Relaxed structures from a DFT study of a neutral Ga atom on Si's site in Br-covered Si(001)-2×1

They can include metastable forms and reference structures, such as a clean host or a free molecule. Learned potentials proposed many of the starting structures, and made any amorphous part.

A slab (Br16GaH32Si223, net moment 0.8 μB), relaxed in r2SCAN+rVV10 with the first 64 atoms held:
272
Lattice="15.3748 0 0 0 15.3748 0 0 0 32.5" pbc="T T F"
H 1.133 1.922 6
H 2.711 1.922 6
H 4.977 1.922 6
H 6.554 1.922 6
H 8.82 1.922 6
H 10.398 1.922 6
H 12.664 1.922 6
H 14.242 1.922 6
H 1.133 5.766 6
H 2.711 5.766 6
H 4.977 5.766 6
H 6.554 5.766 6
H 8.82 5.766 6
H 10.398 5.766 6
H 12.664 5.766 6
H 14.242 5.766 6
H 1.133 9.609 6
H 2.711 9.609 6
H 4.977 9.609 6
H 6.554 9.609 6
H 8.82 9.609 6
H 10.398 9.609 6
H 12.664 9.609 6
H 14.242 9.609 6
H 1.133 13.453 6
H 2.711 13.453 6
H 4.977 13.453 6
H 6.554 13.453 6
H 8.82 13.453 6
H 10.398 13.453 6
H 12.664 13.453 6
H 14.242 13.453 6
Si 0 1.922 6.968
Si 3.844 1.922 6.968
Si 7.687 1.922 6.968
Si 11.531 1.922 6.968
Si 0 5.766 6.968
Si 3.844 5.766 6.968
Si 7.687 5.766 6.968
Si 11.531 5.766 6.968
Si 0 9.609 6.968
Si 3.844 9.609 6.968
Si 7.687 9.609 6.968
Si 11.531 9.609 6.968
Si 0 13.453 6.968
Si 3.844 13.453 6.968
Si 7.687 13.453 6.968
Si 11.531 13.453 6.968
Si 0 0 8.327
Si 3.844 0 8.327
Si 7.687 0 8.327
Si 11.531 0 8.327
Si 0 3.844 8.327
Si 3.844 3.844 8.327
Si 7.687 3.844 8.327
Si 11.531 3.844 8.327
Si 0 7.687 8.327
Si 3.844 7.687 8.327
Si 7.687 7.687 8.327
Si 11.531 7.687 8.327
Si 0 11.531 8.327
Si 3.844 11.531 8.327
Si 7.687 11.531 8.327
Si 11.531 11.531 8.327
Si 5.766 0 9.688
Si 9.609 0 9.683
Si 1.922 3.843 9.682
Si 5.766 3.844 9.689
Si 9.609 3.844 9.683
Si 13.454 3.843 9.688
Si 1.922 7.686 9.682
Si 5.766 7.686 9.689
Si 9.61 7.686 9.683
Si 13.454 7.686 9.687
Si 1.921 11.532 9.68
Si 5.766 11.53 9.688
Si 9.609 11.53 9.683
Si 13.454 11.532 9.685
Si 1.922 15.373 9.681
Si 13.454 15.372 9.686
Si 1.919 1.92 11.035
Si 5.766 1.922 11.05
Si 9.607 1.922 11.039
Si 13.454 1.918 11.044
Si 1.922 5.765 11.039
Si 9.608 5.765 11.04
Si 13.452 5.765 11.048
Si 1.918 9.611 11.034
Si 5.765 9.608 11.05
Si 9.607 9.609 11.039
Si 13.454 9.612 11.043
Si 1.92 13.453 11.038
Si 5.764 13.453 11.049
Si 9.607 13.453 11.038
Si 13.45 13.452 11.049
Si 5.766 5.765 11.051
Si 0.005 1.919 12.401
Si 3.834 1.918 12.399
Si 7.693 1.925 12.407
Si 11.528 1.917 12.396
Si 0.006 5.763 12.403
Si 3.839 5.764 12.406
Si 7.694 5.764 12.407
Si 11.525 5.764 12.404
Si 0.005 9.608 12.401
Si 3.833 9.612 12.397
Si 7.693 9.602 12.407
Si 11.529 9.612 12.395
Si 0.004 13.451 12.402
Si 3.836 13.452 12.403
Si 7.691 13.451 12.404
Si 11.522 13.452 12.403
Si 3.83 0 13.761
Si 7.693 0.001 13.762
Si 11.516 0 13.76
Si 0.008 3.84 13.761
Si 3.828 3.837 13.758
Si 7.696 3.846 13.771
Si 11.522 3.835 13.753
Si 0.007 7.687 13.76
Si 3.826 7.695 13.755
Si 7.696 7.683 13.77
Si 11.522 7.695 13.751
Si 0.005 11.529 13.76
Si 3.829 11.53 13.76
Si 7.693 11.528 13.761
Si 11.516 11.529 13.76
Si 0.006 15.372 13.761
Si 5.761 0.001 15.101
Si 9.605 0.001 15.142
Si 1.919 3.841 15.141
Si 5.757 3.847 15.102
Si 9.621 3.848 15.138
Si 13.451 3.84 15.097
Si 1.919 7.683 15.141
Si 5.755 7.68 15.098
Si 9.622 7.677 15.136
Si 13.451 7.683 15.097
Si 1.917 11.527 15.14
Si 5.761 11.527 15.1
Si 9.605 11.525 15.141
Si 13.448 11.527 15.097
Si 1.917 15.372 15.14
Si 13.448 15.372 15.098
Si 13.446 1.919 16.449
Si 5.73 5.768 16.44
Si 13.457 5.762 16.45
Si 5.76 9.605 16.449
Si 13.445 9.605 16.447
Si 13.446 13.449 16.447
Si 5.759 13.451 16.447
Si 1.916 1.919 16.508
Si 5.763 1.924 16.452
Si 9.598 1.926 16.508
Si 1.906 5.762 16.511
Si 9.624 5.766 16.497
Si 1.914 9.606 16.507
Si 9.598 9.601 16.505
Si 1.915 13.45 16.506
Si 9.602 13.45 16.504
Si 3.869 1.919 17.836
Si 11.553 1.918 17.834
Si 15.337 1.917 17.836
Si 3.859 5.76 17.825
Ga 7.66 5.753 17.837
Si 11.566 5.759 17.818
Si 15.338 5.76 17.836
Si 3.869 9.602 17.835
Si 7.65 9.613 17.846
Si 11.552 9.602 17.832
Si 15.336 9.604 17.835
Si 3.868 13.448 17.835
Si 7.65 13.448 17.835
Si 11.555 13.447 17.834
Si 15.337 13.448 17.835
Si 7.651 1.907 17.851
Si 3.883 3.841 19.195
Si 7.621 3.814 19.208
Si 11.558 3.842 19.191
Si 15.319 3.838 19.196
Si 3.88 7.68 19.193
Si 7.619 7.712 19.203
Si 11.559 7.677 19.188
Si 15.318 7.683 19.195
Si 3.879 11.526 19.193
Si 7.631 11.537 19.192
Si 11.566 11.524 19.19
Si 15.32 11.526 19.194
Si 3.88 15.37 19.194
Si 7.632 15.36 19.194
Si 11.566 15.369 19.192
Si 15.32 15.37 19.195
Si 1.915 3.836 20.456
Si 9.59 3.82 20.457
Si 1.913 7.682 20.456
Si 9.59 7.686 20.452
Si 1.912 11.525 20.459
Si 9.6 11.522 20.455
Si 1.913 15.368 20.459
Si 9.6 15.365 20.458
Si 5.758 3.818 20.65
Si 13.437 3.835 20.639
Si 5.757 7.692 20.646
Si 13.437 7.68 20.638
Si 5.754 11.523 20.644
Si 13.441 11.524 20.641
Si 5.755 15.367 20.645
Si 13.442 15.368 20.642
Si 1.913 1.915 21.787
Si 9.609 1.906 21.794
Si 1.911 5.759 21.783
Si 9.592 5.755 21.772
Si 1.911 9.604 21.786
Si 9.605 9.604 21.789
Si 1.91 13.447 21.787
Si 9.601 13.443 21.787
Si 5.744 1.908 22.049
Si 13.44 1.914 22.036
Si 5.754 5.758 22.027
Si 13.437 5.758 22.031
Si 5.744 9.607 22.045
Si 13.439 9.601 22.034
Si 5.75 13.446 22.039
Si 13.438 13.445 22.034
Si 0.085 1.914 23.272
Si 3.73 1.906 23.287
Si 7.773 1.91 23.272
Si 11.429 1.906 23.286
Si 0.082 5.758 23.27
Si 3.738 5.757 23.271
Si 7.771 5.755 23.267
Si 11.417 5.756 23.266
Si 0.083 9.601 23.272
Si 3.73 9.606 23.284
Si 7.772 9.6 23.269
Si 11.427 9.604 23.28
Si 0.08 13.445 23.272
Si 3.732 13.444 23.282
Si 7.772 13.443 23.272
Si 11.424 13.443 23.28
Si 0.701 3.837 24.482
Si 3.114 3.837 24.485
Si 8.39 3.834 24.48
Si 10.804 3.834 24.482
Si 0.701 7.678 24.482
Si 3.114 7.677 24.484
Si 8.39 7.677 24.479
Si 10.803 7.677 24.481
Si 0.693 11.524 24.486
Si 3.104 11.525 24.494
Si 8.39 11.52 24.483
Si 10.804 11.522 24.492
Si 0.693 15.365 24.486
Si 3.104 15.363 24.496
Si 8.391 15.365 24.486
Si 10.805 15.362 24.497
Br 3.845 3.837 26.582
Br 7.657 3.832 26.577
Br 11.534 3.837 26.58
Br 15.339 3.837 26.578
Br 3.846 7.677 26.581
Br 7.657 7.678 26.576
Br 11.535 7.675 26.578
Br 15.34 7.681 26.578
Br 3.832 11.523 26.592
Br 7.645 11.521 26.575
Br 11.523 11.523 26.594
Br 15.323 11.526 26.577
Br 3.83 15.362 26.595
Br 7.644 15.36 26.578
Br 11.52 15.355 26.599
Br 15.32 15.368 26.577

A slab (Br16GaH32Si223), relaxed in r2SCAN+rVV10 with the first 64 atoms held:
272
Lattice="15.3748 0 0 0 15.3748 0 0 0 32.5" pbc="T T F"
H 1.133 1.922 6
H 2.711 1.922 6
H 4.977 1.922 6
H 6.554 1.922 6
H 8.82 1.922 6
H 10.398 1.922 6
H 12.664 1.922 6
H 14.242 1.922 6
H 1.133 5.766 6
H 2.711 5.766 6
H 4.977 5.766 6
H 6.554 5.766 6
H 8.82 5.766 6
H 10.398 5.766 6
H 12.664 5.766 6
H 14.242 5.766 6
H 1.133 9.609 6
H 2.711 9.609 6
H 4.977 9.609 6
H 6.554 9.609 6
H 8.82 9.609 6
H 10.398 9.609 6
H 12.664 9.609 6
H 14.242 9.609 6
H 1.133 13.453 6
H 2.711 13.453 6
H 4.977 13.453 6
H 6.554 13.453 6
H 8.82 13.453 6
H 10.398 13.453 6
H 12.664 13.453 6
H 14.242 13.453 6
Si 0 1.922 6.968
Si 3.844 1.922 6.968
Si 7.687 1.922 6.968
Si 11.531 1.922 6.968
Si 0 5.766 6.968
Si 3.844 5.766 6.968
Si 7.687 5.766 6.968
Si 11.531 5.766 6.968
Si 0 9.609 6.968
Si 3.844 9.609 6.968
Si 7.687 9.609 6.968
Si 11.531 9.609 6.968
Si 0 13.453 6.968
Si 3.844 13.453 6.968
Si 7.687 13.453 6.968
Si 11.531 13.453 6.968
Si 0 0 8.327
Si 3.844 0 8.327
Si 7.687 0 8.327
Si 11.531 0 8.327
Si 0 3.844 8.327
Si 3.844 3.844 8.327
Si 7.687 3.844 8.327
Si 11.531 3.844 8.327
Si 0 7.687 8.327
Si 3.844 7.687 8.327
Si 7.687 7.687 8.327
Si 11.531 7.687 8.327
Si 0 11.531 8.327
Si 3.844 11.531 8.327
Si 7.687 11.531 8.327
Si 11.531 11.531 8.327
Si 1.922 0.001 9.682
Si 5.765 0.001 9.688
Si 9.61 -0.001 9.682
Si 13.453 -0.001 9.688
Si 1.922 3.846 9.683
Si 5.762 3.844 9.684
Si 9.614 3.841 9.677
Si 13.452 3.845 9.688
Si 1.922 7.688 9.683
Si 5.767 7.689 9.693
Si 9.608 7.686 9.688
Si 13.452 7.687 9.689
Si 1.922 11.53 9.682
Si 5.76 11.534 9.683
Si 9.613 11.531 9.679
Si 13.452 11.529 9.689
Si 1.923 1.923 11.038
Si 5.768 1.924 11.05
Si 9.609 1.921 11.039
Si 13.453 1.922 11.048
Si 1.926 5.767 11.042
Si 5.774 5.758 11.048
Si 9.602 5.754 11.037
Si 1.924 9.609 11.041
Si 5.773 9.621 11.046
Si 9.601 9.617 11.039
Si 1.923 13.453 11.038
Si 5.767 13.454 11.049
Si 9.608 13.451 11.039
Si 13.453 13.452 11.049
Si 13.45 5.766 11.052
Si 13.449 9.608 11.053
Si 0.007 1.922 12.402
Si 3.84 1.925 12.403
Si 7.695 1.913 12.406
Si 11.525 1.923 12.402
Si 7.694 5.746 12.395
Si 0.007 5.767 12.402
Si 3.845 5.772 12.404
Si 11.519 5.771 12.404
Si 0.005 9.607 12.402
Si 3.843 9.606 12.403
Si 7.689 9.628 12.395
Si 11.517 9.603 12.405
Si 0.007 13.452 12.402
Si 3.839 13.453 12.402
Si 7.693 13.461 12.407
Si 11.524 13.451 12.403
Si 7.7 3.838 13.747
Si 7.699 11.536 13.747
Si 0.011 0 13.76
Si 3.836 0.002 13.76
Si 7.699 0 13.762
Si 11.522 0 13.76
Si 0.012 3.845 13.761
Si 3.838 3.848 13.76
Si 11.521 3.846 13.76
Si 0.011 7.687 13.764
Si 3.826 7.689 13.776
Ga 7.704 7.687 13.768
Si 11.53 7.687 13.778
Si 0.011 11.529 13.761
Si 3.837 11.53 13.76
Si 11.52 11.528 13.761
Si 1.924 0.001 15.139
Si 5.767 0.001 15.1
Si 9.611 -0.001 15.141
Si 13.454 0 15.098
Si 1.925 3.845 15.139
Si 9.608 3.849 15.138
Si 13.454 3.845 15.097
Si 5.772 3.85 15.096
Si 1.914 7.688 15.138
Si 5.743 7.69 15.107
Si 13.462 7.687 15.096
Si 1.924 11.531 15.138
Si 5.77 11.527 15.096
Si 9.606 11.524 15.138
Si 13.452 11.53 15.098
Si 9.633 7.685 15.155
Si 5.768 1.927 16.444
Si 13.455 1.922 16.447
Si 5.758 5.773 16.448
Si 13.455 5.766 16.449
Si 5.756 9.604 16.449
Si 13.455 9.608 16.449
Si 5.767 13.45 16.444
Si 13.455 13.452 16.447
Si 1.924 1.923 16.505
Si 9.613 1.925 16.503
Si 1.925 5.767 16.507
Si 9.627 5.77 16.511
Si 1.925 9.61 16.508
Si 9.626 9.602 16.51
Si 9.612 13.448 16.503
Si 1.924 13.453 16.505
Si 3.877 1.923 17.834
Si 7.659 1.924 17.832
Si 11.564 1.922 17.835
Si 15.346 1.922 17.834
Si 3.875 5.758 17.841
Si 7.66 5.769 17.823
Si 11.569 5.755 17.844
Si 15.347 5.764 17.835
Si 3.874 9.618 17.842
Si 7.66 9.606 17.823
Si 11.568 9.618 17.843
Si 15.346 9.612 17.835
Si 3.877 13.453 17.835
Si 7.659 13.451 17.832
Si 11.564 13.452 17.835
Si 15.346 13.454 17.834
Si 3.892 0 19.192
Si 7.645 0 19.189
Si 11.579 0 19.193
Si 15.332 0.001 19.193
Si 3.888 3.839 19.199
Si 7.646 3.849 19.187
Si 11.586 3.838 19.202
Si 15.332 3.843 19.195
Si 3.893 7.687 19.191
Si 7.646 7.688 19.187
Si 11.58 7.687 19.192
Si 15.333 7.688 19.192
Si 3.888 11.536 19.2
Si 7.646 11.527 19.187
Si 11.585 11.535 19.201
Si 15.333 11.533 19.195
Si 1.924 0 20.457
Si 9.611 0 20.455
Si 1.922 3.841 20.462
Si 9.612 3.844 20.455
Si 1.926 7.688 20.456
Si 9.612 7.687 20.454
Si 1.922 11.535 20.463
Si 9.611 11.531 20.455
Si 5.769 0 20.64
Si 13.456 0 20.643
Si 5.771 3.844 20.64
Si 13.46 3.84 20.649
Si 5.771 7.687 20.638
Si 13.456 7.688 20.641
Si 5.77 11.531 20.64
Si 13.459 11.535 20.648
Si 1.923 1.919 21.789
Si 9.611 1.922 21.782
Si 1.925 5.766 21.784
Si 9.612 5.766 21.782
Si 1.925 9.609 21.784
Si 9.613 9.609 21.782
Si 1.923 13.457 21.789
Si 9.611 13.453 21.782
Si 5.77 1.922 22.033
Si 13.459 1.919 22.041
Si 5.77 5.766 22.033
Si 13.457 5.766 22.036
Si 5.77 9.609 22.033
Si 13.457 9.609 22.036
Si 5.77 13.453 22.034
Si 13.458 13.456 22.04
Si 0.101 1.919 23.281
Si 3.752 1.921 23.274
Si 7.787 1.922 23.274
Si 11.437 1.922 23.273
Si 0.1 5.766 23.275
Si 3.752 5.766 23.273
Si 7.787 5.766 23.272
Si 11.437 5.766 23.272
Si 0.101 9.609 23.275
Si 3.752 9.609 23.272
Si 7.788 9.609 23.272
Si 11.437 9.61 23.272
Si 0.1 13.457 23.281
Si 3.752 13.453 23.273
Si 7.787 13.454 23.274
Si 11.437 13.454 23.273
Si 0.724 0 24.494
Si 3.136 0 24.486
Si 8.407 0 24.485
Si 10.819 0 24.483
Si 0.72 3.844 24.485
Si 3.133 3.844 24.483
Si 8.406 3.845 24.483
Si 10.819 3.844 24.483
Si 0.721 7.688 24.486
Si 3.133 7.687 24.484
Si 8.407 7.688 24.483
Si 10.819 7.688 24.483
Si 0.72 11.531 24.485
Si 3.133 11.531 24.483
Si 8.406 11.531 24.483
Si 10.819 11.531 24.483
Br 3.876 0 26.58
Br 7.677 0 26.583
Br 11.559 0 26.577
Br 15.37 0.001 26.591
Br 3.867 3.843 26.579
Br 7.673 3.844 26.58
Br 11.553 3.843 26.579
Br 15.362 3.847 26.582
Br 3.868 7.688 26.579
Br 7.674 7.688 26.58
Br 11.554 7.687 26.579
Br 15.363 7.688 26.582
Br 3.867 11.531 26.579
Br 7.673 11.532 26.579
Br 11.554 11.532 26.579
Br 15.362 11.531 26.582

A slab (Br15GaH32Si223), relaxed in r2SCAN+rVV10 with the first 64 atoms held:
271
Lattice="15.3748 0 0 0 15.3748 0 0 0 32.5" pbc="T T F"
H 1.133 1.922 6
H 2.711 1.922 6
H 4.977 1.922 6
H 6.554 1.922 6
H 8.82 1.922 6
H 10.398 1.922 6
H 12.664 1.922 6
H 14.242 1.922 6
H 1.133 5.766 6
H 2.711 5.766 6
H 4.977 5.766 6
H 6.554 5.766 6
H 8.82 5.766 6
H 10.398 5.766 6
H 12.664 5.766 6
H 14.242 5.766 6
H 1.133 9.609 6
H 2.711 9.609 6
H 4.977 9.609 6
H 6.554 9.609 6
H 8.82 9.609 6
H 10.398 9.609 6
H 12.664 9.609 6
H 14.242 9.609 6
H 1.133 13.453 6
H 2.711 13.453 6
H 4.977 13.453 6
H 6.554 13.453 6
H 8.82 13.453 6
H 10.398 13.453 6
H 12.664 13.453 6
H 14.242 13.453 6
Si 0 1.922 6.968
Si 3.844 1.922 6.968
Si 7.687 1.922 6.968
Si 11.531 1.922 6.968
Si 0 5.766 6.968
Si 3.844 5.766 6.968
Si 7.687 5.766 6.968
Si 11.531 5.766 6.968
Si 0 9.609 6.968
Si 3.844 9.609 6.968
Si 7.687 9.609 6.968
Si 11.531 9.609 6.968
Si 0 13.453 6.968
Si 3.844 13.453 6.968
Si 7.687 13.453 6.968
Si 11.531 13.453 6.968
Si 0 0 8.327
Si 3.844 0 8.327
Si 7.687 0 8.327
Si 11.531 0 8.327
Si 0 3.844 8.327
Si 3.844 3.844 8.327
Si 7.687 3.844 8.327
Si 11.531 3.844 8.327
Si 0 7.687 8.327
Si 3.844 7.687 8.327
Si 7.687 7.687 8.327
Si 11.531 7.687 8.327
Si 0 11.531 8.327
Si 3.844 11.531 8.327
Si 7.687 11.531 8.327
Si 11.531 11.531 8.327
Si 1.922 0 9.682
Si 5.766 0 9.687
Si 9.609 0 9.681
Si 13.453 0 9.687
Si 1.922 3.844 9.682
Si 5.766 3.844 9.687
Si 9.609 3.844 9.681
Si 13.453 3.844 9.687
Si 1.922 7.687 9.682
Si 5.766 7.687 9.687
Si 9.609 7.687 9.681
Si 13.453 7.687 9.687
Si 1.922 11.531 9.682
Si 5.766 11.531 9.687
Si 9.609 11.531 9.681
Si 13.453 11.531 9.687
Si 1.922 1.922 11.038
Si 5.766 1.922 11.048
Si 9.609 1.922 11.037
Si 13.452 1.923 11.047
Si 1.922 5.766 11.038
Si 5.766 5.766 11.048
Si 9.609 5.766 11.037
Si 13.453 5.766 11.048
Si 1.922 9.609 11.038
Si 5.766 9.609 11.048
Si 9.609 9.609 11.037
Si 13.452 9.609 11.048
Si 1.922 13.453 11.038
Si 5.766 13.453 11.048
Si 9.609 13.453 11.037
Si 13.452 13.452 11.047
Si 0.005 1.923 12.4
Si 3.839 1.923 12.401
Si 7.695 1.922 12.402
Si 11.525 1.923 12.4
Si 0.005 5.765 12.402
Si 3.838 5.766 12.402
Si 7.694 5.765 12.402
Si 11.525 5.766 12.401
Si 0.005 9.609 12.402
Si 3.838 9.61 12.402
Si 7.694 9.609 12.402
Si 11.524 9.609 12.401
Si 0.005 13.451 12.4
Si 3.838 13.453 12.402
Si 7.695 13.452 12.402
Si 11.525 13.452 12.401
Si 0.006 0 13.757
Si 3.836 0.001 13.76
Si 7.699 0 13.76
Si 11.521 0 13.758
Si 0.008 3.844 13.761
Si 3.835 3.844 13.761
Si 7.699 3.844 13.761
Si 11.521 3.844 13.76
Si 0.008 7.687 13.761
Si 3.835 7.688 13.761
Si 7.698 7.687 13.761
Si 11.521 7.688 13.761
Si 0.008 11.53 13.761
Si 3.835 11.531 13.761
Si 7.699 11.53 13.761
Si 11.521 11.531 13.76
Si 1.919 0 15.131
Si 5.769 0 15.099
Si 9.612 0 15.14
Si 13.45 0 15.098
Si 1.921 3.844 15.139
Si 5.767 3.844 15.099
Si 9.61 3.844 15.142
Si 13.451 3.844 15.101
Si 1.921 7.687 15.138
Si 5.767 7.687 15.1
Si 9.61 7.687 15.142
Si 13.451 7.687 15.101
Si 1.921 11.531 15.139
Si 5.767 11.531 15.099
Si 9.61 11.53 15.142
Si 13.451 11.53 15.101
Si 13.449 1.921 16.45
Si 13.449 13.453 16.45
Si 1.919 1.918 16.5
Si 5.769 1.922 16.45
Si 9.612 1.921 16.508
Si 1.921 5.766 16.506
Si 5.768 5.766 16.451
Si 9.611 5.766 16.511
Si 13.449 5.766 16.452
Si 1.921 9.609 16.506
Si 5.768 9.609 16.451
Si 9.611 9.609 16.511
Si 13.449 9.609 16.453
Si 1.918 13.457 16.5
Si 5.769 13.453 16.45
Si 9.612 13.453 16.508
Si 3.87 1.916 17.827
Si 7.662 1.922 17.84
Si 11.561 1.923 17.843
Si 15.343 1.92 17.832
Si 3.875 5.765 17.835
Si 7.66 5.766 17.841
Si 11.561 5.768 17.846
Si 15.343 5.766 17.836
Si 3.875 9.609 17.835
Si 7.66 9.609 17.841
Si 11.56 9.607 17.846
Si 15.343 9.609 17.836
Si 3.87 13.459 17.827
Si 7.662 13.453 17.839
Si 11.561 13.451 17.843
Si 15.343 13.455 17.832
Si 3.889 0 19.194
Si 7.645 0 19.199
Si 11.574 0 19.202
Si 15.329 0 19.194
Si 3.881 3.835 19.182
Si 7.651 3.844 19.2
Si 11.576 3.846 19.206
Si 15.329 3.84 19.19
Si 3.892 7.687 19.195
Si 7.648 7.688 19.202
Si 11.572 7.687 19.213
Si 15.327 7.687 19.196
Si 3.881 11.54 19.181
Si 7.651 11.531 19.2
Si 11.576 11.529 19.206
Si 15.328 11.534 19.19
Si 1.921 0 20.457
Si 9.608 0 20.471
Si 1.919 3.84 20.453
Si 9.613 3.852 20.48
Si 1.922 7.687 20.455
Si 9.605 7.687 20.485
Si 1.919 11.534 20.453
Si 9.613 11.523 20.48
Si 5.766 0 20.645
Si 13.454 0 20.646
Si 5.757 3.827 20.622
Si 13.46 3.844 20.647
Si 5.769 7.687 20.644
Si 5.757 11.548 20.622
Si 13.459 11.531 20.647
Si 13.456 7.687 20.654
Si 1.921 1.921 21.784
Si 9.608 1.923 21.8
Si 1.918 5.763 21.778
Si 9.607 5.772 21.826
Si 1.918 9.612 21.778
Si 9.607 9.603 21.826
Si 1.921 13.453 21.784
Si 9.608 13.452 21.801
Si 5.766 1.921 22.039
Si 13.454 1.922 22.038
Si 5.755 5.739 22.005
Si 13.465 5.762 22.045
Si 5.755 9.635 22.004
Si 13.465 9.613 22.045
Si 5.766 13.454 22.039
Si 13.454 13.453 22.038
Si 0.098 1.922 23.276
Si 3.747 1.921 23.274
Si 7.779 1.909 23.293
Si 11.439 1.92 23.284
Si 7.729 5.689 23.281
Si 0.11 5.772 23.287
Si 3.751 5.752 23.25
Si 11.461 5.773 23.303
Si 0.11 9.603 23.286
Si 3.751 9.623 23.25
Si 11.46 9.602 23.303
Si 7.729 9.686 23.281
Si 0.098 13.453 23.276
Si 3.746 13.454 23.274
Si 7.779 13.466 23.293
Si 11.439 13.455 23.284
Ga 8.515 7.688 24.255
Si 0.716 0 24.486
Si 3.128 0 24.485
Si 8.408 0 24.498
Si 10.821 0 24.499
Si 0.719 3.842 24.486
Si 3.129 3.844 24.482
Si 8.411 3.821 24.492
Si 10.824 3.842 24.495
Si 0.767 7.687 24.501
Si 3.186 7.687 24.452
Si 0.718 11.532 24.486
Si 3.128 11.531 24.482
Si 10.824 11.532 24.495
Si 8.41 11.554 24.492
Si 10.921 7.688 24.559
Br 4.094 7.688 26.489
Br 3.866 0 26.579
Br 7.676 -0.001 26.597
Br 11.546 0.001 26.601
Br 15.357 -0.001 26.582
Br 3.862 3.848 26.579
Br 11.544 3.83 26.597
Br 15.354 3.842 26.581
Br 7.682 3.951 26.594
Br 0.109 7.688 26.624
Br 7.681 11.421 26.593
Br 3.861 11.527 26.579
Br 11.543 11.545 26.597
Br 15.352 11.533 26.58
Br 11.671 7.688 26.652
